We ran r2SCAN+rVV10 on the reaction O-H* + MoO2Cl2 → O-MoO2Cl* + HCl at a full inhibitor layer of hexamethyldisilazane (bound by SiMe3(NHSiMe3) + H* → SiC3H9* + SiC3H11N; 2.8 per nm²), less one molecule per cell, on a-SiO2 slab with 4.1 surface OH per nm² (slab cell with a surface area of 1.45 nm²) (remark: not checked against measurements; one patch of a glass that a learned potential made; the slab has a lower form) and found that its transition-state energy (relative to the separated reactants) is 0.22 eV, its activation barrier (from the adsorbed state) is 0.75 eV, its reaction energy (from the separated reactants to the adsorbed products) is -0.29 eV and its reaction energy (from the separated reactants to the separated products) is 0.15 eV.
When the reaction O-[C5H13O2Si]* + MoCl5 → O-MoCl4* + [C5H13O2Si]Cl at a full inhibitor layer of trimethoxy(propyl)silane (bound by Si(nPr)(OMe)3 + H* → SiC5H13O2* + CH4O; 2.0 per nm²) on a-TiO2 slab with 4.1 surface OH per nm² (slab cell with a surface area of 1.46 nm²) is calculated with HSE06-D3(BJ)//r2SCAN+rVV10 (remark: not checked against measurements; an unconfirmed saddle; one patch of a glass that a learned potential made), the transition-state energy (relative to the separated reactants) is 0.75 eV and the activation barrier (from the adsorbed state) is 1.62 eV.
When the reaction Hf(NMe2)4 → C8H23HfN4* + H* (by C-H scission; Hf(NMe2)4 = tetrakis(dimethylamido)hafnium) at a full inhibitor layer of 1,2,4-triazole (bound by triazole → C2H3N3*; 2.7 per nm²), less one molecule per cell, on W(110) (clean surface) (slab cell with a surface area of 1.48 nm²) is calculated with r2SCAN+rVV10 (remark: not checked against measurements), the transition-state energy (relative to the separated reactants) is -1.27 eV, the activation barrier (from the adsorbed state) is 0.79 eV, the shift of the transition-state energy by the inhibitor (inhibited less uninhibited surface, each at its best site) is 2.35 eV and the reaction energy (from the separated reactants to the adsorbed products) is -2.76 eV.
When the reaction [S]* + HfCp(NMe2)3 → NMe2* + [S]Hf(C5H5)(NMe2)2* (HfCp(NMe2)3 = (cyclopentadienyl)tris(dimethylamido)hafnium) at a full inhibitor layer of benzenethiol (bound by PhSH → C6H5* + S* + ½ H2; 1.9 per nm²) on Ru(0001) (clean surface) (slab cell with a surface area of 1.57 nm²) is calculated with optB88-vdW//r2SCAN+rVV10 (remark: not checked against measurements; from a constrained structure, not a true saddle), the transition-state energy (relative to the separated reactants) is 0.67 eV and the activation barrier (from the adsorbed state) is 1.74 eV.
When the reaction Ru(tmm)(CO)3 → Ru(tmm)(CO)2* + CO (Ru(tmm)(CO)3 = tricarbonyl(trimethylenemethane)ruthenium) at a full inhibitor layer of acetylacetone (enol) (bound by Hacac + OH* → C5H7O2* + H2O; 3.3 per nm²) on a-HfO2 slab with 6.7 surface OH per nm² (slab cell with a surface area of 1.19 nm²) is calculated with rev-vdW-DF2//r2SCAN+rVV10 (remark: not checked against measurements; from a constrained structure, not a true saddle; one patch of a glass that a learned potential made), the transition-state energy (relative to the separated reactants) is 3.72 eV, the activation barrier (from the adsorbed state) is 4.19 eV and the shift of the transition-state energy by the inhibitor (inhibited less uninhibited surface, each at its best site) is 2.83 eV.
When the reaction Ru(EtCp)2 → C14H17Ru* + H* (by C-H scission; Ru(EtCp)2 = bis(ethylcyclopentadienyl)ruthenium) at a full inhibitor layer of hexanethiol (bound by HexSH → C6H13S* + ½ H2; 6.1 per nm²), less one molecule per cell, on bare Cu(111) (1.48 nm² cell) is calculated with rev-vdW-DF2//r2SCAN+rVV10 (remark: not checked against measurements; a higher saddle may lie on the way; an unconfirmed saddle; the inhibitors move aside, over an unknown barrier), the transition-state energy (relative to the separated reactants) is 2.69 eV, the activation barrier (from the adsorbed state) is 3.23 eV and the shift of the transition-state energy by the inhibitor (inhibited less uninhibited surface, each at its best site) is 2.35 eV.
We ran optB88-vdW//r2SCAN+rVV10 on the reaction N-H* + Ti(NMe2)4 → N-Ti(NMe2)3* + HNMe2 (Ti(NMe2)4 = tetrakis(dimethylamido)titanium) at a full inhibitor layer of acetic acid (bound by AcOH + NH2* → C2H3O2* + NH3; 4.3 per nm²), less one molecule per cell, on amorphous Si3N4 with surface densities of 4.3 NH2 and 4.3 NH per nm² (slab cell with a surface area of 1.16 nm²) (remark: not checked against measurements; from a constrained structure, not a true saddle; its edge-sharing tetrahedra may be unusually reactive; one patch of a glass that a learned potential made; the slab has a lower form) and found that its transition-state energy (relative to the separated reactants) is -0.14 eV, its activation barrier (from the adsorbed state) is 0.94 eV and its shift of the transition-state energy by the inhibitor (inhibited less uninhibited surface, each at its best site) is 0.45 eV.
When the reaction O-H* + Hf(MeCp)2Me(OMe) → O-Hf(MeCp)2(OMe)* + CH4 (Hf(MeCp)2Me(OMe) = methoxo(methyl)bis(methylcyclopentadienyl)hafnium) on a-Ta2O5 slab with 4.7 surface OH per nm² (slab cell with a surface area of 1.27 nm²) is calculated with HSE06-D3(BJ)//r2SCAN+rVV10 (remark: r2SCAN+rVV10 missed its lab check on barriers; one patch of a glass that a learned potential made; the slab has a lower form), the transition-state energy (relative to the separated reactants) is -1.43 eV.
We ran r2SCAN on r2SCAN+rVV10 geometries on the reaction Si-CH3 + HF → Si-F + CH4 of one molecule with one Si-CH3 bond in hydrogenated amorphous silicon carbon nitride (SiCN:H) with 39 at.% H (model composition Si36N22C28H54) (one representative bond, d(Si–C) = 1.87 Å, attacked Si bound to 1 H + 3 C, leaving C to 3 H + 1 Si, angles to the bond at C = 105°, 113°, 114°) (remark: barely checked against measurements; the glass is a bond-switching model; probably about 0.2 eV too low, to judge by coupled cluster on molecules) and found that its transition-state energy (relative to the free gas and the empty glass) is 1.54 eV and its activation barrier (from the molecule's lowest state beside the bond) is 2.00 eV.
We ran PBE0-D3(BJ) on r2SCAN+rVV10 geometries on the reaction Si-C + NH3 → Si-NH2 + H-C of one molecule with one Si-C bond in silicon oxycarbide (amorphous, 9 at% C, 0 at% H, model formula Si42C10O64) (local environment of one typical 1.89 Å bond: 3 O and 1 C around the attacked Si, 4 Si around the leaving C, whose remaining bonds make 107°, 114° and 117° with that bond) (remark: barely checked against measurements; the glass is a bond-switching model; probably about 0.2 eV too low, to judge by coupled cluster on molecules) and found that its transition-state energy (relative to the free gas and the empty glass) is 2.82 eV.
When the reaction Si-OH + HCl → Si-Cl + H2O of one molecule with one Si-OH bond in amorphous SiO2 (OH/Si = 1/6, modeled as Si36O75H6) (attack at Si 4-fold coordinated by O, leaving O linked to 1 H and 1 Si with a 124° bond angle, one 1.62 Å bond chosen for low product energy) is calculated with rev-vdW-DF2 on r2SCAN+rVV10 geometries (remark: barely checked against measurements; the glass is a bond-switching model; probably about 0.2 eV too low, to judge by coupled cluster on molecules), the transition-state energy (relative to the free gas and the empty glass) is 0.84 eV and the activation barrier (from the molecule's lowest state beside the bond) is 0.99 eV.
When the reaction O-H* + AlMe3 → O-AlMe2* + CH4 (AlMe3 = trimethylaluminium) at a full inhibitor layer of (dimethylamino)trimethylsilane (bound by SiMe3(NMe2) + H* → SiC3H9* + C2H7N; 2.7 per nm²), less one molecule per cell, on amorphous Al2O3 with 7.2 OH per nm² (1.11 nm² cell) is calculated with optB88-vdW//r2SCAN+rVV10 (remark: not checked against measurements; one patch of a glass that a learned potential made; the slab has a lower form), the transition-state energy (relative to the separated reactants) is -1.64 eV, the activation barrier (from the adsorbed state) is 0.21 eV, the shift of the transition-state energy by the inhibitor (inhibited less uninhibited surface, each at its best site) is -0.16 eV, the reaction energy (from the separated reactants to the adsorbed products) is -3.76 eV and the reaction energy (from the separated reactants to the separated products) is -3.41 eV.
We ran r2SCAN+rVV10 on the reaction Ru(PhEt)(Et-chd) → Ru(PhEt)* + Et-chd (Ru(PhEt)(Et-chd) = (1-ethyl-1,4-cyclohexadiene)(ethylbenzene)ruthenium) on OH-covered Cu2O(100) (5.6 bridging OH per nm²), a model for native Cu oxide (slab cell with a surface area of 1.43 nm²) (remark: this method missed its lab check on barriers; a higher saddle may lie on the way; a lower path may exist) and found that its transition-state energy (relative to the separated reactants) is 1.28 eV.
We ran RPBE//r2SCAN+rVV10 on the etch step (*Si)2(*SiH)SiH + I(g) → (*Si)2(*SiH)Si• + HI(g) (I• taking H) on (2×1) Si(100) with one hydrogen atom chemisorbed on each atom of the surface dimers (1.18 nm² slab model) (remark: r2SCAN+rVV10 missed its lab check on barriers; a lower path may exist; semilocal DFT tends to lower or remove radicals' barriers; the products lie above the transition state; the saddle covers only part of the step; without the halogen atom's spin-orbit coupling) and found that its transition-state energy (relative to the separated reactants) is -0.01 eV.
We ran r2SCAN on r2SCAN+rVV10 geometries on the reaction Si-O + HF → Si-F + H-O of one molecule with one Si-O bond in organosilicate glass (SiCOH) with 25% of its bridges as Si-CH2-Si (Si32C16O48H32 model) (single site chosen for a low-energy product: bond length 1.62 Å, Si under attack with 4 O neighbors, departing O with 2 Si neighbors and a bond angle of 162°) (remark: barely checked against measurements; the glass is a bond-switching model; probably about 0.2 eV too low, to judge by coupled cluster on molecules) and found that its transition-state energy (relative to the free gas and the empty glass) is 0.76 eV and its activation barrier (from the molecule's lowest state beside the bond) is 1.04 eV.
When the reaction N-H* + MoOF4 → N-MoOF3* + HF on (3 NH2 + 1 NH3) per 4 top Al atoms on AlN(0001) (slab cell with a surface area of 1.00 nm²) is calculated with optB88-vdW//r2SCAN+rVV10 (remark: r2SCAN+rVV10 missed its lab check on barriers; an unconfirmed saddle; other bonds change too; the polar slab has an unscreened field; the saddle may be that of another motion), the transition-state energy (relative to the separated reactants) is -0.36 eV.